r2SCAN run on MgO3Zn2 [Pmm2, orthorhombic], yttrium incorporated on the magnesium sublattice, 1/8 substitution finished: a-axis lattice constant = 3.269 angstrom, unit-cell parameter b = 9.771 angstrom, lattice parameter c = 4.543 angstrom, average of the 4 shortest interatomic distances from the doping site = 2.136 angstrom, relative change in mean atomic volume = 2.459 %
PBEsol run on HfTeS2, sheet finished: a-axis lattice constant = 3.695 angstrom, unit-cell parameter b = 5.044 angstrom, out-of-plane distance between the outermost atoms = 6.576 angstrom